{"compound": "Mo5Ag2", "space_group": "C2/m", "system": "on the lattice of Mo5Cu2", "method": "hybrid DFT (HSE06)", "calculated E_gap [eV]": 0.00}